Simulation summary

Compound; Space group; Theory; Formation energy per atom [eV per atom]
ZnBe3ReN5; Cc; r²SCAN+rVV10; -0.7